Calculated properties

[PET-OMat-S (machine-learned potential)] Fe3B (space group I-42m, no. 121) (remark: without LO-TO splitting): maximum zone-center phonon frequency (no LO-TO splitting) = 560 cm⁻¹
[DFT (PBEsol)] Na2YLaO4 (space group P2/m, no. 10) (remark: without LO-TO splitting): maximum zone-center phonon frequency (no LO-TO splitting) = 491 cm⁻¹